skutterudite IrAs3 by DFT (r2SCAN) -> mean vibrational wavenumber of the Ir sublattice 159 cm-1, mean vibrational wavenumber of the As sublattice 214 cm-1
SrAu2F8 (I-4) by DFT (r2SCAN) -> mean vibrational wavenumber of the Sr sublattice 121 cm-1, mean vibrational wavenumber of the Au sublattice 144 cm-1, mean vibrational wavenumber of the F sublattice 309 cm-1
Ba3CaFe2O9 (P63/mmc) by r2SCAN+U -> mean vibrational wavenumber of the Ba sublattice 95 cm-1, mean vibrational wavenumber of the Ca sublattice 268 cm-1, mean vibrational wavenumber of the Fe sublattice 349 cm-1, mean vibrational wavenumber of the O sublattice 386 cm-1
BaMg4Si3 (P4/mmm) by DFT (r2SCAN) -> average phonon frequency 211 cm-1, first-moment Debye temperature 404 K, largest gap in the phonon spectrum 27 cm-1, E_ZPE 39.2 meV per atom, cv at 298 K 0.569 J g⁻¹ K⁻¹
CuPdP2O7 (C2/c) by DFT (r2SCAN) -> mean vibrational wavenumber of the Cu sublattice 202 cm-1, mean vibrational wavenumber of the Pd sublattice 189 cm-1, mean vibrational wavenumber of the P sublattice 629 cm-1, mean vibrational wavenumber of the O sublattice 534 cm-1
CaMn8S16 (P-3m1) by r2SCAN+rVV10 -> mean vibrational wavenumber of the Ca sublattice 168 cm-1, mean vibrational wavenumber of the Mn sublattice 221 cm-1, mean vibrational wavenumber of the S sublattice 236 cm-1
SrCdAsH (P63mc) by DFT (r2SCAN) -> mean vibrational wavenumber of the Sr sublattice 107 cm-1, mean vibrational wavenumber of the Cd sublattice 102 cm-1, mean vibrational wavenumber of the As sublattice 151 cm-1, mean vibrational wavenumber of the H sublattice 836 cm-1
Li3Ba2NbN4 (C2/c) by DFT (r2SCAN) -> mean vibrational wavenumber of the Li sublattice 389 cm-1, mean vibrational wavenumber of the Ba sublattice 94 cm-1, mean vibrational wavenumber of the Nb sublattice 268 cm-1, mean vibrational wavenumber of the N sublattice 400 cm-1
C4H14Al2N2O10P2 (P21/c) by r2SCAN+rVV10 -> mean vibrational wavenumber of the N sublattice 797 cm-1, mean vibrational wavenumber of the H sublattice 1734 cm-1, mean vibrational wavenumber of the Al sublattice 450 cm-1, mean vibrational wavenumber of the C sublattice 841 cm-1, mean vibrational wavenumber of the P sublattice 652 cm-1, mean vibrational wavenumber of the O sublattice 516 cm-1
MnIrS3 (R-3) by DFT (r2SCAN) -> mean vibrational wavenumber of the Mn sublattice 168 cm-1, mean vibrational wavenumber of the Ir sublattice 136 cm-1, mean vibrational wavenumber of the S sublattice 284 cm-1
matlockite-type SrClF by DFT (r2SCAN) -> mean vibrational wavenumber of the Sr sublattice 131 cm-1, mean vibrational wavenumber of the Cl sublattice 153 cm-1, mean vibrational wavenumber of the F sublattice 259 cm-1
Cs2Te5 (Cmcm) by r2SCAN+rVV10 -> mean vibrational wavenumber of the Cs sublattice 55 cm-1, mean vibrational wavenumber of the Te sublattice 84 cm-1
antiperovskite Mg3SbN by DFT (r2SCAN) -> mean vibrational wavenumber of the Mg sublattice 245 cm-1, mean vibrational wavenumber of the Sb sublattice 118 cm-1, mean vibrational wavenumber of the N sublattice 430 cm-1
GeSi64 (P-43m) by DFT (r2SCAN) -> mean vibrational wavenumber of the Ge sublattice 96 cm-1, mean vibrational wavenumber of the Si sublattice 326 cm-1
GaCrV3Se8 (R3m) by DFT (r2SCAN) -> average phonon frequency 174 cm-1, first-moment Debye temperature 334 K, largest gap in the phonon spectrum 30 cm-1, E_ZPE 32.4 meV per atom, cv at 298 K 0.335 J g⁻¹ K⁻¹
SrRuO4 (I41/a) by DFT (r2SCAN) -> mean vibrational wavenumber of the Sr sublattice 130 cm-1, mean vibrational wavenumber of the Ru sublattice 222 cm-1, mean vibrational wavenumber of the O sublattice 396 cm-1
ZrOs (Pm-3m) by DFT (r2SCAN) -> mean vibrational wavenumber of the Zr sublattice 199 cm-1, mean vibrational wavenumber of the Os sublattice 135 cm-1
Cs3RbCl4 (Cmmm) by r2SCAN+rVV10 -> mean vibrational wavenumber of the Cs sublattice 57 cm-1, mean vibrational wavenumber of the Rb sublattice 68 cm-1, mean vibrational wavenumber of the Cl sublattice 111 cm-1
α-cristobalite BeF2 (P41212) by DFT (r2SCAN) -> mean vibrational wavenumber of the Be sublattice 715 cm-1, mean vibrational wavenumber of the F sublattice 339 cm-1
Mg6CdZnO8 (P4/mmm) by DFT (r2SCAN) -> mean vibrational wavenumber of the Mg sublattice 311 cm-1, mean vibrational wavenumber of the Cd sublattice 176 cm-1, mean vibrational wavenumber of the Zn sublattice 190 cm-1, mean vibrational wavenumber of the O sublattice 408 cm-1
Sr3CaS4 (P4/mmm) by r2SCAN+rVV10 -> mean vibrational wavenumber of the Sr sublattice 128 cm-1, mean vibrational wavenumber of the Ca sublattice 161 cm-1, mean vibrational wavenumber of the S sublattice 206 cm-1
NaPO3 (P-1) by DFT (r2SCAN) -> mean vibrational wavenumber of the Na sublattice 194 cm-1, mean vibrational wavenumber of the P sublattice 635 cm-1, mean vibrational wavenumber of the O sublattice 519 cm-1
ZrGa2 (Cmmm) by DFT (r2SCAN) -> mean vibrational wavenumber of the Zr sublattice 174 cm-1, mean vibrational wavenumber of the Ga sublattice 149 cm-1
Cu3V2O8 (P21/c) by DFT (r2SCAN) -> mean vibrational wavenumber of the Cu sublattice 202 cm-1, mean vibrational wavenumber of the V sublattice 402 cm-1, mean vibrational wavenumber of the O sublattice 440 cm-1